r2SCAN+U gives monoclinic KNiGa₂(PO₄)₃·2H₂O(001) surface in C2/c (top layer O, then half a layer of H and OH) an energy of occupied surface states above the valence band maximum of 1.01 eV, an unoccupied surface-state depth (Ec − Ess) of 0.48 eV and an azimuthally averaged tensile surface stress of -0.5 N/m.
HSE06 gives a random alloy of AgIn0.625Ga0.375Se2 in I-42d a calculated energy band gap of 1.09 eV.